First-principles data

## a-HfO2 at a surface coverage of 6.7 OH/nm², reaction O-AlCl2* + H2O → O-AlCl(OH)* + HCl (co-reactant's ligand exchange; following O-H* + AlCl3 → O-AlCl2* + HCl; the grafted Al is bonded to one O and one OH of the surface), lateral cell size 1.19 nm²
RPBE//r2SCAN+rVV10 results
remark: not checked against measurements; one patch of a glass that a learned potential made
energy of adsorption of the unreacted species (exothermic taken as negative): -0.08 eV
reaction energy from separated reactants to separated products: 0.41 eV
reaction energy from separated reactants to separated products at the most favorable site found: 0.31 eV
E(adsorbed products before desorption) − E(separated reactants): 0.29 eV
E_des of the gas-phase product: 0.12 eV

## γ-InSe (R3m) with P on 3.12% of the Se sites (5.3×10²⁰ cm⁻³), bulk layered crystal, periodic array of neutral dopants, site beside 3 In (in its layer's lower half, along z), at the undoped r2SCAN+rVV10 lattice, a competing form, moved to the site beside 3 In (in its layer's upper half, along z), site symmetry 3m
r2SCAN+rVV10 results
remark: not checked against measurements
energy relative to the preferred configuration with 3m site symmetry: 0.01 eV
interatomic distance from P averaged over its first nearest neighbors (1NN): 2.514 Å
distance of P from the ideal lattice position: 0.06 Å